Computed values

- one-layer AgScP₂S₆ sheet adopting the CuInP₂S₆ structure, P up, relaxed from a polar starting geometry: r²SCAN+rVV10 (remark: not checked against measurements; it has no polar well) thickness d (outermost atomic plane to outermost atomic plane) 3.34 Å, electrostatic potential difference (top vacuum minus bottom vacuum) 0.001 V